Simulation summary

With optB86b-vdW on r²SCAN geometries, we obtain for Pt migration by the vacancy mechanism in NbC (Fm-3m) (on C's site, paired with a vacancy of C) (remark: not checked against measurements) an E_b(solute–vacancy), with E_b > 0 for attraction of 0.01 eV. Calculations on vacancy-mediated silicon diffusion in niobium trialuminide (NbAl3) (No. 139) (substituting for Al, as a complex with a vacant Al site) with RPBE on r²SCAN geometries (remark: not checked against measurements) yield an E_b(solute–vacancy), with E_b > 0 for attraction of 0.30 eV. With r2SCAN, we obtain for vacancy-mediated nickel diffusion in IrAl (No. 221) (substituting for Al, as a complex with a vacant Al site) (remark: not checked against measurements; the ideal crystal is unstable in this method; may not be converged with the cell's size) an E_b(solute–vacancy), with E_b > 0 for attraction of -0.22 eV. With optB86b-vdW on r²SCAN geometries, we obtain for vacancy-mediated tantalum diffusion in ruthenium monosilicide (RuSi) (No. 221) (substituting for Ru, as a complex with a vacant Ru site) (remark: not checked against measurements) an E_b(solute–vacancy), with E_b > 0 for attraction of -0.04 eV.